Relaxed structures from a DFT study of an ordered alloy with Al on 1 of 8 Ti sites in TiN (Fm-3m); neutral Ti7AlN8 cell of symmetry Fm-3m, in tension along [100]

They can include metastable forms, forms that only their symmetry keeps from distorting, and reference structures, such as a clean host or a free molecule. Many lattices were held, and may come from another functional.

The crystal with its guest (Ti7AlN8), relaxed in r2SCAN with the lattice free:
{"group": "Fm-3m", "cell": {"a": 8.424}, "sites": [["Al", "4a", 0, 0, 0], ["N", "8c", 0.25, 0.25, 0.25], ["N", "24e", 0, 0, 0.2421], ["Ti", "4b", 0, 0, 0.5], ["Ti", "24d", 0, 0.25, 0.25]]}

The crystal with its guest (Ti7AlN8), relaxed in r2SCAN with its tensile strain held at 1% and its other strains free:
{"group": "I4/mmm", "cell": {"a": 5.946, "c": 8.508}, "sites": [["Al", "2a", 0, 0, 0], ["N", "4d", 0, 0.5, 0.25], ["N", "4e", 0, 0, 0.2424], ["N", "8h", 0.242, 0.242, 0], ["Ti", "2b", 0, 0, 0.5], ["Ti", "4c", 0, 0.5, 0], ["Ti", "8f", 0.25, 0.25, 0.25]]}

The crystal with its guest (Ti7AlN8), relaxed in r2SCAN with its tensile strain held at 2.5% and its other strains free:
{"group": "I4/mmm", "cell": {"a": 5.93, "c": 8.635}, "sites": [["Al", "2a", 0, 0, 0], ["N", "4d", 0, 0.5, 0.25], ["N", "4e", 0, 0, 0.2432], ["N", "8h", 0.2417, 0.2417, 0], ["Ti", "2b", 0, 0, 0.5], ["Ti", "4c", 0, 0.5, 0], ["Ti", "8f", 0.25, 0.25, 0.25]]}

The crystal with its guest (Ti7AlN8), relaxed in r2SCAN with its tensile strain held at 5% and its other strains free:
{"group": "I4/mmm", "cell": {"a": 5.906, "c": 8.845}, "sites": [["Al", "2a", 0, 0, 0], ["N", "4d", 0, 0.5, 0.25], ["N", "4e", 0, 0, 0.2447], ["N", "8h", 0.2413, 0.2413, 0], ["Ti", "2b", 0, 0, 0.5], ["Ti", "4c", 0, 0.5, 0], ["Ti", "8f", 0.25, 0.25, 0.25]]}

The crystal with its guest (Ti7AlN8), relaxed in r2SCAN with its tensile strain held at 7.5% and its other strains free:
{"group": "I4/mmm", "cell": {"a": 5.884, "c": 9.056}, "sites": [["Al", "2a", 0, 0, 0], ["N", "4d", 0, 0.5, 0.25], ["N", "4e", 0, 0, 0.2462], ["N", "8h", 0.2411, 0.2411, 0], ["Ti", "2b", 0, 0, 0.5], ["Ti", "4c", 0, 0.5, 0], ["Ti", "8f", 0.25, 0.25, 0.25]]}

The crystal with its guest (Ti7AlN8), relaxed in r2SCAN with its tensile strain held at 10% and its other strains free:
{"group": "I4/mmm", "cell": {"a": 5.866, "c": 9.266}, "sites": [["Al", "2a", 0, 0, 0], ["N", "4d", 0, 0.5, 0.25], ["N", "4e", 0, 0, 0.248], ["N", "8h", 0.2408, 0.2408, 0], ["Ti", "2b", 0, 0, 0.5], ["Ti", "4c", 0, 0.5, 0], ["Ti", "8f", 0.25, 0.25, 0.25]]}

The crystal with its guest (Ti7AlN8), relaxed in r2SCAN with its tensile strain held at 12.5% and its other strains free:
{"group": "I4/mmm", "cell": {"a": 5.848, "c": 9.477}, "sites": [["Al", "2a", 0, 0, 0], ["N", "4d", 0, 0.5, 0.25], ["N", "4e", 0, 0, 0.25], ["N", "8h", 0.2406, 0.2406, 0], ["Ti", "2b", 0, 0, 0.5], ["Ti", "4c", 0, 0.5, 0], ["Ti", "8f", 0.25, 0.25, 0.25]]}

The crystal with its guest (Ti7AlN8), relaxed in r2SCAN with its tensile strain held at 17.5% and its other strains free:
{"group": "I4/mmm", "cell": {"a": 5.81, "c": 9.898}, "sites": [["Al", "2a", 0, 0, 0], ["N", "4d", 0, 0.5, 0.25], ["N", "4e", 0, 0, 0.2539], ["N", "8h", 0.2408, 0.2408, 0], ["Ti", "2b", 0, 0, 0.5], ["Ti", "4c", 0, 0.5, 0], ["Ti", "8f", 0.25, 0.25, 0.25]]}

The crystal with its guest (Ti7AlN8), relaxed in r2SCAN with its tensile strain held at 20% and its other strains free:
{"group": "I4/mmm", "cell": {"a": 5.795, "c": 10.109}, "sites": [["Al", "2a", 0, 0, 0], ["N", "4d", 0, 0.5, 0.25], ["N", "4e", 0, 0, 0.2552], ["N", "8h", 0.241, 0.241, 0], ["Ti", "2b", 0, 0, 0.5], ["Ti", "4c", 0, 0.5, 0], ["Ti", "8f", 0.25, 0.25, 0.25]]}

The crystal with its guest (Ti7AlN8), relaxed in r2SCAN with its tensile strain held at 15% and its other strains free:
{"group": "I4/mmm", "cell": {"a": 5.829, "c": 9.688}, "sites": [["Al", "2a", 0, 0, 0], ["N", "4d", 0, 0.5, 0.25], ["N", "4e", 0, 0, 0.2516], ["N", "8h", 0.2407, 0.2407, 0], ["Ti", "2b", 0, 0, 0.5], ["Ti", "4c", 0, 0.5, 0], ["Ti", "8f", 0.25, 0.25, 0.25]]}

The crystal with its guest (TiN), relaxed in r2SCAN with its tensile strain held at 20% and its other strains free:
{"group": "I4/mmm", "cell": {"a": 5.823, "c": 10.155}, "sites": [["N", "4d", 0, 0.5, 0.25], ["N", "4e", 0, 0, 0.2499], ["N", "8h", 0.2499, 0.2499, 0.5], ["Ti", "2a", 0, 0, 0], ["Ti", "2b", 0, 0, 0.5], ["Ti", "4c", 0, 0.5, 0], ["Ti", "8f", 0.25, 0.25, 0.25]]}

The crystal with its guest (Ti7AlN8), relaxed in PBEsol with the lattice free:
{"group": "Fm-3m", "cell": {"a": 8.377}, "sites": [["Al", "4a", 0, 0, 0], ["N", "8c", 0.25, 0.25, 0.25], ["N", "24e", 0, 0, 0.2428], ["Ti", "4b", 0, 0, 0.5], ["Ti", "24d", 0, 0.25, 0.25]]}

The crystal with its guest (Ti7AlN8), relaxed in PBEsol with its tensile strain held at 1% and its other strains free:
{"group": "I4/mmm", "cell": {"a": 5.913, "c": 8.461}, "sites": [["Al", "2a", 0, 0, 0], ["N", "4d", 0, 0.5, 0.25], ["N", "4e", 0, 0, 0.2431], ["N", "8h", 0.2427, 0.2427, 0], ["Ti", "2b", 0, 0, 0.5], ["Ti", "4c", 0, 0.5, 0], ["Ti", "8f", 0.25, 0.25, 0.25]]}

The crystal with its guest (Ti7AlN8), relaxed in PBEsol with its tensile strain held at 2.5% and its other strains free:
{"group": "I4/mmm", "cell": {"a": 5.898, "c": 8.586}, "sites": [["Al", "2a", 0, 0, 0], ["N", "4d", 0, 0.5, 0.25], ["N", "4e", 0, 0, 0.2439], ["N", "8h", 0.2424, 0.2424, 0], ["Ti", "2b", 0, 0, 0.5], ["Ti", "4c", 0, 0.5, 0], ["Ti", "8f", 0.25, 0.25, 0.25]]}

The crystal with its guest (Ti7AlN8), relaxed in PBEsol with its tensile strain held at 5% and its other strains free:
{"group": "I4/mmm", "cell": {"a": 5.876, "c": 8.796}, "sites": [["Al", "2a", 0, 0, 0], ["N", "4d", 0, 0.5, 0.25], ["N", "4e", 0, 0, 0.2449], ["N", "8h", 0.2422, 0.2422, 0], ["Ti", "2b", 0, 0, 0.5], ["Ti", "4c", 0, 0.5, 0], ["Ti", "8f", 0.25, 0.25, 0.25]]}

The crystal with its guest (Ti7AlN8), relaxed in PBEsol with its tensile strain held at 7.5% and its other strains free:
{"group": "I4/mmm", "cell": {"a": 5.855, "c": 9.005}, "sites": [["Al", "2a", 0, 0, 0], ["N", "4d", 0, 0.5, 0.25], ["N", "4e", 0, 0, 0.2465], ["N", "8h", 0.2418, 0.2418, 0], ["Ti", "2b", 0, 0, 0.5], ["Ti", "4c", 0, 0.5, 0], ["Ti", "8f", 0.25, 0.25, 0.25]]}

The crystal with its guest (Ti7AlN8), relaxed in PBEsol with its tensile strain held at 10% and its other strains free:
{"group": "I4/mmm", "cell": {"a": 5.839, "c": 9.215}, "sites": [["Al", "2a", 0, 0, 0], ["N", "4d", 0, 0.5, 0.25], ["N", "4e", 0, 0, 0.2483], ["N", "8h", 0.2417, 0.2417, 0], ["Ti", "2b", 0, 0, 0.5], ["Ti", "4c", 0, 0.5, 0], ["Ti", "8f", 0.25, 0.25, 0.25]]}

The crystal with its guest (Ti7AlN8), relaxed in PBEsol with its tensile strain held at 12.5% and its other strains free:
{"group": "I4/mmm", "cell": {"a": 5.82, "c": 9.424}, "sites": [["Al", "2a", 0, 0, 0], ["N", "4d", 0, 0.5, 0.25], ["N", "4e", 0, 0, 0.2505], ["N", "8h", 0.2415, 0.2415, 0], ["Ti", "2b", 0, 0, 0.5], ["Ti", "4c", 0, 0.5, 0], ["Ti", "8f", 0.25, 0.25, 0.25]]}

The crystal with its guest (Ti7AlN8), relaxed in PBEsol with its tensile strain held at 17.5% and its other strains free:
{"group": "I4/mmm", "cell": {"a": 5.784, "c": 9.843}, "sites": [["Al", "2a", 0, 0, 0], ["N", "4d", 0, 0.5, 0.25], ["N", "4e", 0, 0, 0.2537], ["N", "8h", 0.2418, 0.2418, 0], ["Ti", "2b", 0, 0, 0.5], ["Ti", "4c", 0, 0.5, 0], ["Ti", "8f", 0.25, 0.25, 0.25]]}

The crystal with its guest (Ti7AlN8), relaxed in PBEsol with its tensile strain held at 20% and its other strains free:
{"group": "I4/mmm", "cell": {"a": 5.769, "c": 10.052}, "sites": [["Al", "2a", 0, 0, 0], ["N", "4d", 0, 0.5, 0.25], ["N", "4e", 0, 0, 0.2547], ["N", "8h", 0.2422, 0.2422, 0], ["Ti", "2b", 0, 0, 0.5], ["Ti", "4c", 0, 0.5, 0], ["Ti", "8f", 0.25, 0.25, 0.25]]}

The crystal with its guest (Ti7AlN8), relaxed in PBEsol with its tensile strain held at 15% and its other strains free:
{"group": "I4/mmm", "cell": {"a": 5.802, "c": 9.633}, "sites": [["Al", "2a", 0, 0, 0], ["N", "4d", 0, 0.5, 0.25], ["N", "4e", 0, 0, 0.2519], ["N", "8h", 0.2417, 0.2417, 0], ["Ti", "2b", 0, 0, 0.5], ["Ti", "4c", 0, 0.5, 0], ["Ti", "8f", 0.25, 0.25, 0.25]]}

The crystal with its guest (TiN), relaxed in PBEsol with its tensile strain held at 20% and its other strains free:
{"group": "I4/mmm", "cell": {"a": 5.792, "c": 10.089}, "sites": [["N", "4d", 0, 0.5, 0.25], ["N", "4e", 0, 0, 0.2497], ["N", "8h", 0.2499, 0.2499, 0.5], ["Ti", "2a", 0, 0, 0], ["Ti", "2b", 0, 0, 0.5], ["Ti", "4c", 0, 0.5, 0], ["Ti", "8f", 0.25, 0.25, 0.25]]}

The crystal with its guest (Ti7AlN8), relaxed in RPBE with the lattice free:
{"group": "Fm-3m", "cell": {"a": 8.51}, "sites": [["Al", "4b", 0, 0, 0.5], ["N", "8c", 0.25, 0.25, 0.25], ["N", "24e", 0, 0, 0.2577], ["Ti", "4a", 0, 0, 0], ["Ti", "24d", 0, 0.25, 0.25]]}

The crystal with its guest (Ti7AlN8), relaxed in RPBE with its tensile strain held at 1% and its other strains free:
{"group": "I4/mmm", "cell": {"a": 6.006, "c": 8.595}, "sites": [["Al", "2a", 0, 0, 0], ["N", "4d", 0, 0.5, 0.25], ["N", "4e", 0, 0, 0.2426], ["N", "8h", 0.2421, 0.2421, 0], ["Ti", "2b", 0, 0, 0.5], ["Ti", "4c", 0, 0.5, 0], ["Ti", "8f", 0.25, 0.25, 0.25]]}

The crystal with its guest (Ti7AlN8), relaxed in RPBE with its tensile strain held at 2.5% and its other strains free:
{"group": "I4/mmm", "cell": {"a": 5.99, "c": 8.723}, "sites": [["Al", "2a", 0, 0, 0], ["N", "4d", 0, 0.5, 0.25], ["N", "4e", 0, 0, 0.2433], ["N", "8h", 0.2418, 0.2418, 0], ["Ti", "2b", 0, 0, 0.5], ["Ti", "4c", 0, 0.5, 0], ["Ti", "8f", 0.25, 0.25, 0.25]]}

The crystal with its guest (Ti7AlN8), relaxed in RPBE with its tensile strain held at 5% and its other strains free:
{"group": "I4/mmm", "cell": {"a": 5.965, "c": 8.936}, "sites": [["Al", "2a", 0, 0, 0], ["N", "4d", 0, 0.5, 0.25], ["N", "4e", 0, 0, 0.2448], ["N", "8h", 0.2415, 0.2415, 0], ["Ti", "2b", 0, 0, 0.5], ["Ti", "4c", 0, 0.5, 0], ["Ti", "8f", 0.25, 0.25, 0.25]]}

The crystal with its guest (Ti7AlN8), relaxed in RPBE with its tensile strain held at 7.5% and its other strains free:
{"group": "I4/mmm", "cell": {"a": 5.942, "c": 9.148}, "sites": [["Al", "2a", 0, 0, 0], ["N", "4d", 0, 0.5, 0.25], ["N", "4e", 0, 0, 0.2463], ["N", "8h", 0.2412, 0.2412, 0], ["Ti", "2b", 0, 0, 0.5], ["Ti", "4c", 0, 0.5, 0], ["Ti", "8f", 0.25, 0.25, 0.25]]}

The crystal with its guest (Ti7AlN8), relaxed in RPBE with its tensile strain held at 10% and its other strains free:
{"group": "I4/mmm", "cell": {"a": 5.924, "c": 9.361}, "sites": [["Al", "2a", 0, 0, 0], ["N", "4d", 0, 0.5, 0.25], ["N", "4e", 0, 0, 0.2481], ["N", "8h", 0.241, 0.241, 0], ["Ti", "2b", 0, 0, 0.5], ["Ti", "4c", 0, 0.5, 0], ["Ti", "8f", 0.25, 0.25, 0.25]]}

The crystal with its guest (Ti7AlN8), relaxed in RPBE with its tensile strain held at 12.5% and its other strains free:
{"group": "I4/mmm", "cell": {"a": 5.904, "c": 9.574}, "sites": [["Al", "2a", 0, 0, 0], ["N", "4d", 0, 0.5, 0.25], ["N", "4e", 0, 0, 0.25], ["N", "8h", 0.2408, 0.2408, 0], ["Ti", "2b", 0, 0, 0.5], ["Ti", "4c", 0, 0.5, 0], ["Ti", "8f", 0.25, 0.25, 0.25]]}

The crystal with its guest (Ti7AlN8), relaxed in RPBE with its tensile strain held at 17.5% and its other strains free:
{"group": "I4/mmm", "cell": {"a": 5.865, "c": 9.999}, "sites": [["Al", "2a", 0, 0, 0], ["N", "4d", 0, 0.5, 0.25], ["N", "4e", 0, 0, 0.253], ["N", "8h", 0.2413, 0.2413, 0], ["Ti", "2b", 0, 0, 0.5], ["Ti", "4c", 0, 0.5, 0], ["Ti", "8f", 0.25, 0.25, 0.25]]}

The crystal with its guest (Ti7AlN8), relaxed in RPBE with its tensile strain held at 15% and its other strains free:
{"group": "I4/mmm", "cell": {"a": 5.884, "c": 9.787}, "sites": [["Al", "2a", 0, 0, 0], ["N", "4d", 0, 0.5, 0.25], ["N", "4e", 0, 0, 0.251], ["N", "8h", 0.241, 0.241, 0], ["Ti", "2b", 0, 0, 0.5], ["Ti", "4c", 0, 0.5, 0], ["Ti", "8f", 0.25, 0.25, 0.25]]}

The crystal with its guest (TiN), relaxed in RPBE with its tensile strain held at 13.7% and its other strains free:
{"group": "I4/mmm", "cell": {"a": 2.96, "c": 4.858}, "sites": [["N", "2b", 0, 0, 0.5], ["Ti", "2a", 0, 0, 0]]}
